Calculated properties

WTiS2Te2 (P-6m2, hexagonal), substitutional antimony on the tellurium site (SbTe), 1 of 8 replaced; PET-OMat-S (machine-learned potential) (remark: doubtful: it includes the strain energy of another functional's geometry); substitution energy 0.5 eV